Computed values

BaGe(BO3)2 in R-3c was studied in r2SCAN+rVV10, where its volume per atom equals 11.6 Å³/atom.